{"compound": "Ru2AlSi", "space_group": "Fm-3m", "method": "r2SCAN", "atomic volume [Å³ per atom]": 12.6}
{"compound": "NiRuBeSi", "space_group": "No. 216", "method": "r2SCAN", "atomic volume [Å³ per atom]": 10.7}
{"compound": "CsNbS2", "space_group": "No. 160", "method": "r2SCAN", "atomic volume [Å³ per atom]": 22.6}
{"compound": "Li2(N3)Cl", "space_group": "C2/m", "method": "r2SCAN", "atomic volume [Å³ per atom]": 13.4}
{"compound": "BaCaGe", "space_group": "No. 194", "method": "PBE", "atomic volume [Å³ per atom]": 32.8}
{"compound": "SrMg2In2N4", "space_group": "Cm", "method": "r2SCAN", "atomic volume [Å³ per atom]": 15.0}
{"compound": "Li2MnN2", "space_group": "No. 164", "method": "r2SCAN", "atomic volume [Å³ per atom]": 8.3}
{"compound": "Mg4Ti4C3O5", "space_group": "No. 166", "method": "r2SCAN", "atomic volume [Å³ per atom]": 9.8}
{"compound": "TlBaScBr6", "space_group": "P21", "method": "r2SCAN", "atomic volume [Å³ per atom]": 34.0}
{"compound": "Pd2InSn", "space_group": "Fm-3m", "method": "r2SCAN", "atomic volume [Å³ per atom]": 17.9}
{"compound": "CsLuF4", "space_group": "No. 63", "method": "r2SCAN", "atomic volume [Å³ per atom]": 21.2}
{"compound": "BiFeO4", "space_group": "Cmmm", "method": "r2SCAN", "atomic volume [Å³ per atom]": 12.0}